Computed values

| Crystal | Symmetry | System | Functional | Computed E_gap [eV] |
|---|---|---|---|---|
| SrCaPt3O8 | R3m | -2.4% uniaxial strain along [11-20] | HSE06@PBE | 2.5 |
| CuCo | R-3m | - | DFT (LDA) | 0.0 |